Sn2GeSiS8 in Pmmm, #47 by SevenNet-0 (machine-learned potential) (remark: doubtful: it relaxed to a cell whose proportions differ from the given one's by over 8%; without LO-TO splitting) -> highest-frequency Γ mode without LO–TO splitting 504 cm⁻¹